Computed values

Q: What does r2SCAN meta-GGA give for Sr3CaBi2O9 (P-1)?
A: The elastic stiffness constant C45 is -0.7 GPa, the elastic stiffness constant C46 is -0.7 GPa and the elastic stiffness constant C56 is 2.9 GPa.

Task: estimate the r2SCAN+rVV10 result for C26H36N4O8Zn (P-1).
Answer: elastic stiffness constant C45 1.9 GPa, elastic stiffness constant C46 -3.2 GPa and elastic stiffness constant C56 -4.2 GPa

Q: What does r2SCAN meta-GGA give for LaAg3P2S8 (C2/c, No. 15)?
A: The elastic stiffness constant C44 is 14.5 GPa, the elastic stiffness constant C55 is 15.0 GPa, the elastic stiffness constant C66 is 9.0 GPa, the elastic stiffness constant C15 is -1.8 GPa, the elastic stiffness constant C25 is -4.4 GPa and the elastic stiffness constant C35 is 1.5 GPa.

Task: estimate the r2SCAN meta-GGA result for BaPd2Al3 (Cmcm, No. 63).
Answer: elastic stiffness constant C44 54.8 GPa, elastic stiffness constant C55 42.1 GPa and elastic stiffness constant C66 40.9 GPa

Q: What does r2SCAN+rVV10 give for Ga2BiAs (R3m, No. 160)?
A: The elastic stiffness constant C11 is 100 GPa, the elastic stiffness constant C12 is 35.8 GPa, the elastic stiffness constant C13 is 28.5 GPa, the elastic stiffness constant C33 is 114 GPa, the elastic stiffness constant C44 is 27.8 GPa and the elastic stiffness constant C14 is -8.4 GPa.

Q: What does r2SCAN meta-GGA give for CaLa2Au3 (Cmmm)?
A: The elastic stiffness constant C44 is 21.9 GPa, the elastic stiffness constant C55 is 22.5 GPa and the elastic stiffness constant C66 is 23.7 GPa.

Q: What does r2SCAN meta-GGA give for Sc4Ru3Ge (R-3m, No. 166)?
A: The elastic stiffness constant C11 is 212 GPa, the elastic stiffness constant C12 is 112 GPa, the elastic stiffness constant C13 is 94.6 GPa, the elastic stiffness constant C33 is 227 GPa, the elastic stiffness constant C44 is 56.8 GPa and the elastic stiffness constant C14 is -12.6 GPa.

Task: estimate the r2SCAN meta-GGA result for SrPd5Ga2 (Immm, No. 71).
Answer: elastic stiffness constant C11 143 GPa, elastic stiffness constant C12 82.7 GPa, elastic stiffness constant C13 82.6 GPa, elastic stiffness constant C22 195 GPa, elastic stiffness constant C23 94.7 GPa and elastic stiffness constant C33 154 GPa